crystal, case, method, remark, ¹⁷O QCC (C_Q) [MHz]
amorphous InGaZnO4 of low density (5.53 g/cm³), "O atom (bonded to 2 Ga and 1 Zn at 1.83 to 1.93 Å), defect-free, quenched sample 3", LAK on r2SCAN geometries, such values missed their lab check; a learned potential made the glass, 4.40